Computed values

r2SCAN, harmonic gives Ba5(AsO4)3Cl apatite a mean force constant of Ba by r2SCAN of 96 N/m.